DFT results

orthorhombic europium dihydride in Pnma, orthorhombic, (001) slab, 6.9 Å thick film by r²SCAN => valence band maximum below the vacuum level 2.06 eV
FePSe in P21/c, (001) surface, 10.6 Å film by TM => valence band maximum below the vacuum level 5.15 eV
trigonal LuLiSTe in P3m1, trigonal, (11$\bar{2}$0) slab, 12.2 Å thick film by r²SCAN => valence band maximum below the vacuum level 5.30 eV
cubic SiSn in I2$_{1}$3, cubic, (001) slab, H-terminated 3.6 Å slab by GGA-PBEsol => valence band maximum below the vacuum level 4.45 eV
rhombohedral SnPb$_{4}$S$_{4}$Te in R3m, rhombohedral, (11$\bar{2}$0) slab, 4.2 Å thick film by WC => valence band maximum below the vacuum level 4.58 eV
RhTeCl in C2/m, sheet, 3 layers by HSE06+D3(BJ) => valence band maximum below the vacuum level 6.02 eV
monoclinic Mo$_{2}$S$_{3}$Te in P2/m, monoclinic, 2D slab, number of layers: 3 by DFT-LDA (remark: doubtful) => valence band maximum below the vacuum level 5.61 eV
tetragonal CsCl$_{2}$ in I4/mmm, tetragonal, (100) slab, 9.4 Å thick film by HSE12s => valence band maximum below the vacuum level 6.64 eV
rhombohedral rubidium(I) oxide in R$\bar{3}$m, rhombohedral, (11$\bar{2}$0) slab, 4.2 Å thick film by HSE (remark: doubtful: the cells may differ in a second way, such as a distortion that only some of them made, so their differences needn't come from the stated change) => valence band maximum below the vacuum level 2.29 eV
trigonal Zn$_{2}$TlRbSb$_{2}$ in P$\bar{3}$m1, trigonal, (11$\bar{2}$0) slab, 4.5 Å thick film by r²SCAN => valence band maximum below the vacuum level 4.16 eV
trigonal Cd$_{2}$NaKSb$_{2}$ in P$\bar{3}$m1, trigonal, (11$\bar{2}$0) slab, 9.6 Å thick film by GGA-PBEsol => valence band maximum below the vacuum level 3.68 eV
trigonal InCdTlBr$_{6}$ in P312, trigonal, (11$\bar{2}$0) slab, 3.5 Å thick film by HSE => valence band maximum below the vacuum level 7.70 eV
rhombohedral Bi$_{2}$SSe$_{2}$ in R3m, rhombohedral, 2D slab, number of layers: 3 by rVV10 (remark: doubtful) => valence band maximum below the vacuum level 6.32 eV
WO2Cl2 in Cc, sheet, 3 layers by HSE => valence band maximum below the vacuum level 8.92 eV
tetragonal PdRb$_{2}$Br$_{4}$Cl$_{2}$ in I4/mmm, tetragonal, (101) slab, 17.6 Å thick film by DFT-LDA => valence band maximum below the vacuum level 6.26 eV
diantimony triselenide, sulfur atom occupying a selenium lattice site (site 1 of 2) in a sheet, substitution level 1/18 by HSE (remark: doubtful: the result may have an error that comes from the set-up or the analysis) => valence band maximum below the vacuum level 5.38 eV